Simulation summary

Nb6AsSe2 (Pnnm), (100) surface by DFT-r2SCAN => ΔE$_{ads}$ of undissociated CO at the r²SCAN level -2.72 eV